DFT results

CdHgS2 (space group P-4m2) by MACE-MPA-0 (machine-learned potential) -> lowest zone-centre optic mode frequency (negative when imaginary) 33.34 cm-1
C15 HfZn2 by PET-OMat-S (machine-learned potential) -> lowest zone-centre optic mode frequency (negative when imaginary) 100.4 cm-1
Li2MnN2 (space group P-3m1), -1.5% uniaxial strain along [1-100] by PET-OMat-S (machine-learned potential) -> lowest zone-centre optic mode frequency (negative when imaginary) 293.7 cm-1
cubic O3SrTi, +1.5% uniaxial deformation along [111] by SevenNet-l3i5 (machine-learned potential) -> lowest zone-centre optic mode frequency (negative when imaginary) -150.9 cm-1
CdZnSSe (space group P3m1) by Stillinger-Weber (force field) -> lowest zone-centre optic mode frequency (negative when imaginary) 89.44 cm-1
AlIn2NSb2 (space group I-4m2) by PET-OMAD-S (machine-learned potential) -> lowest zone-centre optic mode frequency (negative when imaginary) 44.09 cm-1
1T-HfSe2 (space group P-3m1), -1.5% biaxial strain in the (0001) plane by DFT (LDA) -> lowest zone-centre optic mode frequency (negative when imaginary) 97.40 cm-1
AlAsInP (space group P3m1), ε_biax = +0.5% in the (0001) plane by DFT-PBEsol -> lowest zone-centre optic mode frequency (negative when imaginary) 58.47 cm-1